Computed values

According to r2SCAN meta-GGA, an O atom (bonded to 2 In and 2 Zn; 3.43 Å from the defect) at interstitial H (charge -1; as H on metal; nearest metals Ga at 1.6 Å, Zn at 1.8 Å, Ga at 2.9 Å, In at 3.0 Å and Ga at 3.2 Å) in amorphous InGaZnO4 (remark: not checked against measurements; a learned potential made the glass; usually not the lowest form at this charge; without the cell's charged background, about 0.2 eV higher per unit of positive charge; with the core hole its sign may differ) has an O 1s binding energy shift in the initial-state approximation, relative to the O mean in the pristine film of -0.23 eV and a defect-induced initial-state shift in the O 1s binding energy of the same atom of 0.06 eV. At the HSE06 ΔSCF on r²SCAN+rVV10 geometries level, an N atom (in C4H12N2Si; bonded to 2 C and Si; N-C 1.38 to 1.46 Å, N-Si 1.74 Å) of the adsorbed product of the step O-SiH(NMe2)2* + H → O-SiH(NMe2)(NMeCH2)* + H2 (earlier: SiH(NMe2)3 binds at O-H and loses NMe2 as HNMe2) on α-cristobalite SiO2(101) with 4.9 single silanols per nm² (coverage 0.61 per nm²) (remark: not checked against measurements; the product may have lower forms) shows a N 1s XPS chemical shift vs. gas-phase SiH[N(CH3)2]3 (N bonded to 2 C and Si) of 1.02 eV.